Simulation summary

1. otherwise clean 2×1 surface of fully strained Si₀.₅Ge₀.₅(001) on Si, in-plane strain −2.0%, reaction H* + H* → H2(g) (recombinative desorption) at neighbouring atoms of two dimers in one row (Si-H and Ge-H), 2.36 nm² supercell: rev-vdW-DF2//r²SCAN+rVV10 (remark: r2SCAN+rVV10 missed its lab check on barriers; a higher saddle may lie on the way; one random arrangement of the alloy) energy barrier 1.79 eV, reverse barrier from the adsorbed products 0.58 eV
2. β-Si3N4(0001) with 6.0 OH and 6.0 NH per nm², reaction O-H* + MoCp2H2 → O-MoH2(C5H5)* + CpH (MoCp2H2 = bis(cyclopentadienyl)dihydridomolybdenum), 1.50 nm² cell: HSE06-D3(BJ)//r²SCAN+rVV10 (remark: r2SCAN+rVV10 missed its lab check on barriers; the slab has a lower form) activation energy from the adsorbed state 1.76 eV, apparent activation energy relative to the separated reactants 0.83 eV
3. Si(100)-(2×1):F with one F per dimer atom, etch step (*Si)2(*SiF)SiF + H2O(g) → (*Si)2(*SiF)Si(OH) + HF(g) (H2O replacing F), cell area 1.18 nm²: r²SCAN+rVV10 (remark: this method missed its lab check on barriers) activation barrier relative to the adsorbed reactants 1.14 eV, ETS (relative to separated reactants) 0.54 eV, reverse barrier from the adsorbed products 0.82 eV
4. clean W(110), reaction MoOCl4 → MoOCl3* + Cl* at a full inhibitor layer of acetic acid (bound by AcOH → C2H3O2* + ½ H2; 7.4 per nm²), less one molecule per cell,, surface cell area 1.48 nm²: optB88-vdW//r²SCAN+rVV10 (remark: not checked against measurements; the adsorbed precursor is ionized, so this holds only at about one per cell; the inhibitors move aside, over an unknown barrier; the top may be a constrained point on the way into the layer) activation energy from the adsorbed state 1.56 eV
5. OH-terminated amorphous SiO₂ (4.1 OH nm⁻²), reaction O-H* + Ru(PhEt)(Et-chd) → O-Ru(PhEt)(Et-chd·H)* (Ru(PhEt)(Et-chd) = (1-ethyl-1,4-cyclohexadiene)(ethylbenzene)ruthenium) at a full inhibitor layer of acetic acid (bound by AcOH + OH* → C2H3O2* + H2O; 3.4 per nm²), less one molecule per cell,, surface cell area 1.45 nm²: rev-vdW-DF2//r²SCAN+rVV10 (remark: not checked against measurements; a spectator ligand has slipped on or left its metal; an unconfirmed saddle; crowded by its periodic images; one patch of a glass that a learned potential made; the slab has a lower form) activation energy from the adsorbed state 1.69 eV
6. aminated monoclinic HfO2(001), with 3.8 bridging NH2 and 3.8 bridging OH per nm², reaction N-H* + Hf(NMe2)4 → N-Hf(NMe2)3* + HNMe2 (first ligand exchange), 1.06 nm² cell: RPBE//r²SCAN+rVV10 (remark: r2SCAN+rVV10 missed its lab check on barriers) activation barrier relative to the adsorbed state 0.53 eV, TS energy vs. separated reactants 2.64 eV, reverse barrier from the adsorbed products 0.75 eV, energetic span of the reaction path, desorption included (largest rise from any state to a later one) 2.64 eV
7. OH-terminated amorphous Al₂O₃ (7.2 OH nm⁻²), reaction O-H* + Mo(NtBu)2(NMe2)2 → O-Mo(NtBu)2(NMe2)* + HNMe2 (Mo(NtBu)2(NMe2)2 = bis(tert-butylimido)bis(dimethylamido)molybdenum) at a full inhibitor layer of (dimethylamino)trimethylsilane (bound by SiMe3(NMe2) + H* → SiC3H9* + C2H7N; 2.7 per nm²), surface cell area 1.11 nm²: HSE06-D3(BJ)//r²SCAN+rVV10 (remark: not checked against measurements; crowded by its periodic images; one patch of a glass that a learned potential made; the slab has a lower form) activation energy from the adsorbed state 3.16 eV
8. hydroxylated (111) surface of bixbyite-type In₂O₃, bearing 3.4 bridging OH groups per square nanometre, reaction O-H* + In(acac)3 → O-In(acac)2* + Hacac (first ligand exchange), 1.78 nm² supercell: rev-vdW-DF2//r²SCAN+rVV10 (remark: r2SCAN+rVV10 missed its lab check on barriers; crowded by its periodic images) activation barrier relative to the adsorbed state 0.47 eV, TS energy vs. separated reactants -1.01 eV, reverse barrier from the adsorbed products 0.27 eV